Simulation summary

With r²SCAN+U+rVV10, we obtain for GdBiCuO4 in I4mm a sizes of spin moments (with spin-orbit coupling, Gd) of 6.85 μB and a sizes of spin moments (with spin-orbit coupling, Cu) of 0.56 μB. Calculations on Mg3WIr4 in P4/mmm with r2SCAN yield a field gradient Vzz (W) of -2.09 ×10²¹ V/m² and a field gradient's asymmetry (W) of 0.00.